Calculated properties

HfZrO4 (Pmmn), (010) surface, 3.6 Å film by GGA-PBEsol => electron affinity 2.6 eV
monoclinic N2OTi2(010) slab (Cc, No. 9), d_slab = 10.2 Å by r2SCAN meta-GGA => electron affinity 4.6 eV
cuprite copper(I) oxide(111) slab, d_slab = 12.2 Å by DFT-LDA => electron affinity 4.2 eV; vs measured: Cu2O (Pn-3m): electron affinity = 3.1 eV (approximate value)
rhombohedral scandia(10-11) slab (R-3c, No. 167), d_slab = 4.4 Å by GGA-PBEsol => electron affinity 2.0 eV